compound & symmetry & functional & result \\
\hline
La2Pd4In3 & Cmce & r²SCAN & plasma energy 2.86 eV; root-mean-square Fermi velocity 3.24 ×10⁵ m/s; λ × ρ$_0$ 21.3 ×10⁻¹⁶ Ω m²; lowest free-carrier plasma energy 2.61 eV; Drude plasma energy (maximum over directions) 3.15 eV; resistivity–mean free path product along the best axis 18.0 ×10⁻¹⁶ Ω m² \\
Co$_2$Rh$_9$Pt intermetallic & P4/mmm & r²SCAN + SOC & Co orbital moment for magnetization along the c axis 0.069 μ_B; m$_{orb}$(Co) for M ∥ a 0.073 μ_B \\
potassium copper platinum oxide (K$_2$CuPt$_2$O$_6$) & C2/m & r²SCAN+U & fully spin-polarised energy range at the top of the valence band 0.23 eV; conduction band edge splitting ΔE$_c$ between spin channels 0.41 eV \\
NiHCl$_4$ & P$\bar{1}$ & r²SCAN+U+rVV10 & d$_{NN}$(H–Cl) 1.30 Å; closest Cl–Cl contact distance 2.11 Å; d$_{NN}$(Ni–Cl) 2.32 Å \\
V$_5$IrPt$_4$ intermetallic & P4/mmm & r²SCAN & DOS at E$_F$ with SOC 0.66 per eV per atom; cohesion energy calculated with SO coupling 5.63 eV per atom \\
BaPt$_2$Au$_4$ intermetallic & I4/mmm & r²SCAN & Ba 5d partial density of states at the Fermi level per eV per Ba atom 0.26; Pt 5d partial density of states at the Fermi level per eV per Pt atom 0.66; Au 5d partial density of states at the Fermi level per eV per Au atom 0.11 \\
Ta4Cr & I4/m & r²SCAN & average Bader charge of Ta 0.07 e; average Bader charge of Cr -0.29 e \\
LiRbN$_2$H$_4$S$_2$O$_6$ & P$\bar{1}$ & r²SCAN & mean Rb Bader volume 26.7 Å^3; mean Li Bader volume 3.1 Å^3; mean N Bader volume 16.1 Å^3; mean H Bader volume 3.1 Å^3; mean S Bader volume 3.9 Å^3; mean O Bader volume 18.1 Å^3 \\
C5H6OS2 & P21/c & r²SCAN+rVV10 & elastic stiffness constant C$_{11}$ 20.3 GPa; elastic stiffness constant C$_{12}$ 2.6 GPa; elastic stiffness constant C$_{13}$ 8.4 GPa; elastic stiffness constant C$_{22}$ 29.3 GPa; elastic stiffness constant C$_{23}$ 7.2 GPa; elastic stiffness constant C$_{33}$ 25.7 GPa \\
InGa$_3$Sn$_3$ intermetallic & R$\bar{3}$ & r²SCAN & interband contribution to ε$_2$ at 0.5 eV 229; interband contribution to ε$_2$ at 0.75 eV 122; interband contribution to ε$_2$ at 1 eV 85; interband contribution to ε$_2$ at 1.25 eV 64; interband contribution to ε$_2$ at 1.5 eV 51; interband contribution to ε$_2$ at 2 eV 29 \\
MgTi$_3$Zn$_4$ intermetallic & Pmmm & r²SCAN & mean Mg Bader volume 5.8 Å^3; mean Ti Bader volume 12.4 Å^3; mean Zn Bader volume 20.5 Å^3 \\
Nb$_2$WMo$_2$ intermetallic & Cmcm & r²SCAN & real part of the dielectric constant at a wavelength of 633 nm -4.4; imaginary part of the dielectric function at 633 nm 25 \\
HfIr$_4$Zn$_2$Ga intermetallic & P4/mmm & r²SCAN & elastic shear modulus 103 GPa; modulus of elasticity 269 GPa; Poisson ratio 0.31; volumetric mass density 16.4 g/cc; bulk modulus 237 GPa; universal anisotropy index (5G_V/G$_R$ + K$_V$/K$_R$ − 6) 0.29 \\
C$_{16}$H$_{10}$F$_2$N$_2$ & P2$_1$/c & r²SCAN+rVV10 shifted to the HSE06 gap & long-wavelength refractive index 1.91; high-frequency dielectric constant ε$_∞$ 3.64; refractive index n (λ = 589 nm) 2.01; long-wavelength birefringence 0.614; birefringence at 589 nm 0.759; Abbe number 11 \\
UNa$_2$GeTe$_4$ & P2/m & r²SCAN+rVV10 shifted to the HSE06 gap & long-wavelength refractive index 3.01; high-frequency dielectric constant ε$_∞$ 9.06; refractive index n (λ = 589 nm) 3.49; long-wavelength birefringence 0.430; birefringence at 589 nm 0.945; direct-transition absorption onset at α = 1 × 10⁴ cm⁻¹ 1.59 eV \\
strontium iron oxide (SrFe$_2$O$_4$) & P2$_1$/m & r²SCAN+U & hole effective mass along the a axis 0.71 m_0; b-axis hole effective mass 17 m_0; out-of-plane hole effective mass (⊥ ab) 20 m_0 \\
Ca$_4$SiI$_4$ & C2/m & r²SCAN+rVV10 shifted to the HSE06 gap & index of refraction along b at a wavelength of 589 nm 2.87; n at 589 nm along the indicatrix axis 18° from the crystallographic c axis 2.85; n(589 nm) at 48° from the a axis 3.00 \\
C$_{16}$H$_{12}$CoO$_6$ & P2$_1$/c & r²SCAN+rVV10 & elastic shear modulus 13.3 GPa; modulus of elasticity 34.6 GPa; Poisson ratio 0.30; volumetric mass density 1.81 g/cc; bulk modulus 14.9 GPa; universal anisotropy index (5G_V/G$_R$ + K$_V$/K$_R$ − 6) 7.9 \\
YNiSO$_7$H$_3$ & Pnma & r²SCAN+U & net spin moment 0.00 μB per atom \\
Y11Co4Al9 & Cmmm & r²SCAN & volume per atom 21.7 Å³ per atom \\
strontium germanide (SrGe$_3$) & I4/mmm & r²SCAN & 4s orbital population per Ge atom (occupied states) 1.6; occupied Ge 4s band center relative to the Fermi level -7.99 eV; 4p orbital population per Ge atom (occupied states) 2.8; occupied Ge 4p band center relative to the Fermi level -3.01 eV \\
yttrium tungsten boride (YW$_3$B$_4$) & Pmm2 & r²SCAN & DOS at E$_F$ with SOC 0.32 per eV per atom; cohesion energy calculated with SO coupling 6.83 eV per atom \\
barium gallium germanide (Ba$_2$Ga$_5$Ge$_3$) & Ibam & r²SCAN & mean Ba Bader volume 26.1 Å^3; mean Ga Bader volume 20.4 Å^3; mean Ge Bader volume 24.8 Å^3 \\
Ho3WB7 & Cmcm & r²SCAN & average Bader charge of Ho 1.55 e; average Bader charge of W 0.87 e; average Bader charge of B -0.79 e \\